First-principles data

Compound	Space group	Method	Result
rhombohedral Al$_2$GaPdSc$_4$	R$\bar{3}$m, No. 166	r2SCAN	unscreened plasma energy of free electrons 3.36 eV; least unscreened plasma energy over polarisations 3.07 eV; lowest plasmon 13.87 eV; sunlight absorbed by an opaque piece 47 %; daylight through a 10 nm film 27 %; width of hyperbolic range 0.00 eV
Fe11InO16	Cmcm	r²SCAN+U	magnetisation 0.79 T
orthorhombic MoV$_2$	Fmmm, No. 69	r2SCAN	interband ε2 (3 eV) 21; interband ε2 (5 eV) 12
cubic Ba$_3$TeO$_6$	Fm$\bar{3}$m, No. 225	r2SCAN	formation energy -2.44 eV per atom